Simulation summary

Compound  System  Functional  Remark  Result
ZrSi2 thermal ALD on ZrSi2(021), Si-terminated (axes c < a < b), dosing ZrCl4, then SiCl4, then H2  doses: 10 Pa for 2 s then 100 Pa for 10 s then 100 Pa for 10 s, with 5 s purges  a mean-field microkinetic model on optB88-vdW//rev-vdW-DF2 (worse than guessing on published processes)  this model missed its lab check; some by-products' volatility is assumed; no growth of ZrSi2, with solid ZrCl3 favoured; that may be false, as this functional puts deposition too far uphill  net GPC (Si, 100 °C) 0.00 atoms/nm²; net GPC (Zr, 100 °C) 0.00 atoms/nm²; net GPC (Si, 200 °C) 0.00 atoms/nm²; net GPC (Zr, 200 °C) 0.00 atoms/nm²
thermal ALD process Ni(iPr-amd)2 → Si3H8 for NiSi on NiSi(111) with mixed Ni/Si termination  doses: 10 Pa for 2 s then 100 Pa for 10 s, with 5 s purges, iPr-amd: N,N'-diisopropylacetamidinate  a mean-field microkinetic model on rev-vdW-DF2 (worse than guessing on published processes)  this model missed its lab check; growth from the precursor alone may be false; the precursor already loosens a ligand as it lands; the model has no sink for the precursor's carbon, so any that stays limits growth; no growth of NiSi, with solid C favoured; that may be false, as this functional puts deposition too far uphill  net GPC (Si, 300 °C) 0.0089 atoms/nm²; net GPC (Ni, 400 °C) 0.020 atoms/nm²; net GPC (Si, 400 °C) 0.041 atoms/nm²
thermal ALD of TiSi2 on Si/Ti-terminated C54-TiSi2(131) (axes a < b < c) from TiI4, then SiH3CH3  doses: 10 Pa for 2 s then 100 Pa for 10 s, with 5 s purges  a mean-field microkinetic model on r2SCAN+rVV10//rev-vdW-DF2 (worse than guessing on published processes)  this model missed its lab check; saturation is unsure, as dense layers rebuild the surface; no growth of TiSi2, with solid SiC favoured; that may be false, as this functional puts deposition too far uphill  net GPC (Si, 100 °C) 0.00 atoms/nm²; net GPC (Ti, 100 °C) 0.00 atoms/nm²
thermal atomic layer deposition of Ti5Si3 from Ti(CH3CH(CH3)O)4, SiHCl3 and H2 (pulsed in that order) on Ti5Si3(0001) terminated by both Si and Ti  doses: 10 Pa for 2 s then 100 Pa for 10 s then 100 Pa for 10 s, with 5 s purges  a mean-field microkinetic model on optB88-vdW//rev-vdW-DF2 (worse than guessing on published processes)  this model missed its lab check; the model has no sink for the precursor's carbon, so any that stays limits growth; some by-products' volatility is assumed; no growth of Ti5Si3, with solid TiCl3 favoured; that may be false, as this functional puts deposition too far uphill  net GPC (Si, 100 °C) 0.00 atoms/nm²; net GPC (Ti, 100 °C) 0.00 atoms/nm²
WOF4/SiHCl3/H2 thermal ALD of WSi2 (dosed in that order) on Si-terminated t-WSi2(112) (t = tetragonal)  doses: 10 Pa for 2 s then 100 Pa for 10 s then 100 Pa for 10 s, with 5 s purges  a mean-field microkinetic model on optB88-vdW//rev-vdW-DF2 (worse than guessing on published processes)  this model missed its lab check; some by-products' volatility is assumed; saturation is unsure, as dense layers rebuild the surface; no growth of WSi2, with solid SiO2 favoured; that may be false, as this functional puts deposition too far uphill  net GPC (Si, 200 °C) 0.00 atoms/nm²; net GPC (W, 200 °C) 0.0065 atoms/nm²